First-principles data

According to r²SCAN+rVV10, a tetragonal ZrAl3(001)/cubic TaN(100) junction has a work of separation of 2.35 J/m², a shortest distance across of 2.08 Å and a contact potential of 1.17 eV.

According to r²SCAN+rVV10, a cubic spinel ZnAl2S4(100)/monoclinic HfZrO4(001) [ferroelectric hafnia (100)] junction has a work of separation of 1.38 J/m², a shortest distance across of 1.75 Å and an interface dipole of 0.74 eV.

According to r²SCAN+rVV10, Co(0001) in contact with NbN(001) has a work of separation of 2.60 J/m², a work of adhesion (at most twice the metal's surface energy) of 2.60 J/m², a contact angle of 89 degrees and a spacing of 2.24 Å.

At the r²SCAN+rVV10 level, a trigonal MgI2(0001)/rhombohedral BaGeF6(11-20) junction shows a work of separation of 0.17 J/m², a shortest distance across of 3.15 Å and an interface dipole of -0.14 eV.

According to r²SCAN+rVV10, a hexagonal Cr2AlC(0001)/rhombohedral BaSnF6(11-20) junction (remark: this method failed a lab check: work of separation) has a work of separation of 1.45 J/m².

At the r²SCAN+rVV10 level, a cubic LaPd3(111)/hexagonal BN(0001) junction (remark: this method failed a lab check: work of separation) shows a work of separation of 0.51 J/m².

At the r²SCAN+rVV10 level, a monoclinic ScAl3N4(010) [wurtzite (11-20)]/orthorhombic CaNb2O4(010) junction shows a work of separation of 1.20 J/m², a shortest distance across of 2.08 Å and an interface dipole of -0.21 eV.

At the r²SCAN+rVV10 level, an orthorhombic PbBr2(100)/cubic CdSe(110) junction shows a work of separation of 0.39 J/m², a shortest distance across of 2.74 Å and an interface dipole of 0.28 eV.

At the r²SCAN+rVV10 level, a rhombohedral MoB2(10-14)/rhombohedral BaTiO3(11-20) junction (remark: this method failed a lab check: work of separation) shows a work of separation of 1.30 J/m².

According to r²SCAN+rVV10, a TiSi2(021) [Cmcm]/cubic Ir3Ge7(110) junction has a work of separation of 2.51 J/m², a shortest distance across of 2.33 Å and a contact potential of 0.28 eV.

At the r²SCAN+rVV10 level, F-43m BP(110) on R-3c Cr2O3(10-11) shows a work of separation of 2.71 J/m², a shortest distance across of 1.43 Å and an interface dipole of 1.17 eV.

At the r²SCAN+rVV10 level, P42/nmc HfO2(101) on P-3m1 SrZn2P2(0001) shows a work of separation of 0.78 J/m², a shortest distance across of 2.04 Å and an interface dipole of -0.47 eV.